Simulation summary

Compound, Symmetry, System, Method, Remark, Result
loss of H⁺ and H2O from the neutral complex [Ba(C2O4)(H2O)8] to form [Ba(C2O4)(OH)(H2O)6]⁻ in water, -, "ligand, in any protonation state: oxalate", PBE0-D3(BJ)/SMD//B3LYP-D4 with 12 explicit outer waters, the same calculation in ωB97M-V/SMD missed its lab check; the method's mean absolute error on like measurements is 2.2 log units, pKa at 25 °C 12.8
rutile SnO2, "P42/mnm, #136", "Hg_{Sn} center, charge +1, spin 1/2, about C2h symmetry, nucleus: O with 1 Hg at 2.05 Å and 2 Sn at 2.09 to 2.13 Å, 2.65 Å from the atom with the most spin, mean of 2 alike", r2SCAN on HSE06 geometries, in a test radical the isotropic part was over 25% off the all-electron value, isotropic ¹⁷O hyperfine coupling a -11.5 MHz; axial ¹⁷O hyperfine coupling b (A∥ = a + 2b) -7.86 MHz
a single Ti adatom at an A step (with a square microfacet) of Co(0001), -, -, r2SCAN+rVV10, this method missed its lab check on barriers, "hopping barrier on the upper terrace 0.125 eV; hopping barrier along the step's foot 0.113 eV; barrier for descending the step by a hop, from its upper edge 0.825 eV; Ehrlich-Schwoebel barrier by a hop (descent saddle less terrace saddle) 1.117 eV; barrier for descending the step by exchange, from its upper edge 0.386 eV; Ehrlich-Schwoebel barrier by exchange (descent saddle less terrace saddle) 0.678 eV"
clean (-111) face of ZrO2 in the monoclinic phase, -, "F atom (in F4W; bonded to W, and to Zr of the surface; F-W 1.99 Å, F-surface Zr 2.26 Å) of the adsorbed product of the step WF5* → WF4* + F* (earlier: WF6 dissociates at its bond to F), at a coverage of 0.75/nm²", r2SCAN+rVV10, the product may have lower forms, height above the adsorbate-free surface's top heavy atom 1.4 Å
Ti on Ga's site near the interface of amorphous HfO2 on amorphous InGa3Zn2O8, -, "0.5 Å into the amorphous InGa3Zn2O8 from interface 2, at a site bonded to 4 O", HSE06, one site in one model; one charge is only metastable; the glass itself may hold the carrier; includes a wider rearrangement of the stack; not converged with the cell's size; includes rebonding, vertical level above valence band of amorphous InGa3Zn2O8 (charge 0 to +1) 2.16 eV; relaxation energy after the vertical transition (charge 0 to +1) 1.54 eV; mass-weighted displacement ΔQ between the charge states (+1/0) 5.8 amu^½ Å
Al(N(CH3)2)2(CH3O) adsorbed on Al-terminated D023-ZrAl3(110), -, -, optB88-vdW//rev-vdW-DF2, the same calculation in rev-vdW-DF2 missed its lab check, "adsorption energy (negative if bound) -3.46 eV; formation energy (against Al(s), CH4(g), NH3(g), H2O(g) and H2(g)) -0.08 eV"
CuI(110), -, "reaction Cu(py)2* + I* → Cu vacancy + CuI(py)2(g) (py = pyridine) at a top Cu atom (originally bonded to 3 I), surface unit cell of 1.52 nm²", r2SCAN+rVV10, not checked against measurements; a state may be metastable; crowded by its periodic images; includes a rearrangement of the surface; the vacancy's form may be peculiar to r2SCAN+rVV10, desorption energy of the etch product 2.80 eV
bare C54-TiSi2(001), -, "intact adsorbed SiH3(NiPr2), coverage 0.64 per nm²", r2SCAN on r2SCAN+rVV10 geometries, "the thin slab distorts; the surface is metastable, as it has a lower form; a bond of the surface opens", work function with the adsorbate 3.71 eV
Mg1 O1, "Fm-3m, #225", "Hg_{Mg} center, charge -1, spin 1/2, about Oh symmetry, nucleus: Mg with 6 O at 1.93 to 2.13 Å, 4.29 Å from the atom with the most spin, mean of 6 alike", PBEsol on HSE06 geometries, the isotropic part lacks core polarization, isotropic ²⁵Mg hyperfine coupling a -8.19 MHz; axial ²⁵Mg hyperfine coupling b (A∥ = a + 2b) -0.29 MHz
zero-bias junction of FE Hf0.5Zr0.5O2(001) (Pca2_1) with Ti-terminated TiN(111) on both sides, -, "8 cation planes thick, ordered alloy, rock-salt TiN strained to fit the film, abrupt single-domain model, polarization counted from cubic fluorite, with 1/2 H added for each outermost cation at its top interface, at the bottom electrode", TASK on r2SCAN+rVV10 geometries, the same calculation in r2SCAN+rVV10 missed its lab check; includes any change in the interface's bonding, change in the electron barrier on polarization switching (pointing away from the electrode minus toward it) 0.71 eV
adsorbate-free Pt (111) facet, -, "C atom (bonded to 3 H and Si; one of 3 alike) of intact adsorbed SiMe3Cl, at a coverage of 0.94/nm²", r2SCAN ΔSCF on r2SCAN+rVV10 geometries, "not checked against measurements; at best metastable, as a reacted form is lower", "core-level C 1s binding-energy shift (relative to C bonded to 3 H and Si in gaseous SiMe3Cl, after adding the adsorbate-free surface's work function) -0.83 eV; initial-state part of the C 1s shift (relative to C bonded to 3 H and Si in gaseous SiMe3Cl, after adding the adsorbate-free surface's work function) 1.09 eV; final-state (screening) part of the C 1s shift (relative to C bonded to 3 H and Si in gaseous SiMe3Cl, after adding the adsorbate-free surface's work function) -1.92 eV"
ordered Hf0.5Zr0.5O2, "Pc, #7", "nearest-neighbor Ta_{Hf}–La_{Hf} pair, polar orthorhombic phase, Hf and Zr in alternate (001) planes, charge +1, spin 1/2, about C1 symmetry, nucleus: O with 2 Hf at 2.03 to 2.15 Å and 1 Zr at 2.16 Å, 4.55 Å from the atom with the most spin", PBEsol on HSE06 geometries, "a lower, rearranged state exists", isotropic ¹⁷O hyperfine coupling a -2.78 MHz; axial ¹⁷O hyperfine coupling b (A∥ = a + 2b) -7.02 MHz; quadrupole coupling eQVzz/h of ¹⁷O 1.05 MHz; net spin on the atom (in its Voronoi cell) 0.045 electrons
Si(100)-(2×1):Br with one Br per dimer Si atom, -, "one impact of a neutral 25 eV Ne atom, at normal incidence onto a 0 K slab, aimed 0.1 Å from the highest Si, flight line 0.77 Å from Br (2.1 Å above the top) and 0.10 Å from Si (at the top), depth below the top host atom, heights above it negative", r2SCAN molecular dynamics, "one trajectory, not a mean", kinetic energy of the projectile (at 0.8 fs) 24.99 eV; kinetic energy of the projectile (at 5 fs) 24.90 eV; kinetic energy of the projectile (at 9.3 fs) 23.71 eV; kinetic energy of the projectile (at 13.8 fs) 16.20 eV; kinetic energy of the projectile (at 17.3 fs) 8.07 eV; kinetic energy of the projectile (at 21.1 fs) 9.99 eV
cubic Y2O3, -, "nearest-neighbor O_{i}–Hf_{Y} pair, charge -1, C1 symmetry, local vibrational mode: the 3rd highest of 3, mostly of atoms other than the defect's O", RPBE at r2SCAN's lattice, "its lab check passed, but had no case like this; may lie within the host's longitudinal optical band", harmonic wavenumber 620 cm-1
MgZn7Se8, F-43m, "interstitial Pd, an ordered alloy", DD-RSH-CAM, a lower state may be missing; a further charge may be stable; a charge may not be stable; this method missed its lab check, highest stable charge 2 e
N1 Ta1, "P-6m2, #187", "unsupported (0001) film with a thickness of 1.3 nm, made, 9 atomic layers thick, Ta-terminated top and bottom, top side covered with 6.7 ordered N adatoms per nm², current in the [1-100] direction at 300 K", r2SCAN, not checked against measurements; a slightly lower magnetic state may exist, ballistic conductance per width (Fermi level shifted by -0.2 eV) 8.08 G₀/nm; ballistic conductance per width (Fermi level shifted by -0.1 eV) 7.69 G₀/nm; ballistic conductance per width (Fermi level shifted by +0.1 eV) 6.31 G₀/nm; ballistic conductance per width (Fermi level shifted by +0.2 eV) 5.76 G₀/nm